Simulation summary

Within r²SCAN, a random solid solution of Co0.25Fe0.75Sn2 in I4/mcm is found to have an alloy formation energy relative to the end members of 9.2 meV/atom, an interaction parameter Ω of 0.147 eV per shared site, a calculated density of 8.55 g/cc and a volume in excess of the Vegard's law prediction of 0.5 %.
A random solid solution of Bi12Ge0.667Sn0.333O20 in I23 was studied in r²SCAN, where its alloy formation energy relative to the end members equals 0.2 meV/atom, its interaction parameter Ω equals 0.023 eV per shared site, its calculated density equals 9.09 g/cc and its volume in excess of the Vegard's law prediction equals 0.0 %.
A random solid solution of Sc0.9Y0.1VO4 in I4_1/a was studied in r²SCAN, where its alloy formation energy relative to the end members equals 3.5 meV/atom, its interaction parameter Ω equals 0.235 eV per shared site, its calculated density equals 4.31 g/cc and its volume in excess of the Vegard's law prediction equals 0.0 %.
Within r²SCAN+rVV10, a random solid solution of Pt0.143Sn0.857Se2 in P-3m1 is found to have an alloy formation energy relative to the end members of -10.6 meV/atom, an interaction parameter Ω of -0.261 eV per shared site, a calculated density of 6.18 g/cc and a volume in excess of the Vegard's law prediction of 0.8 %.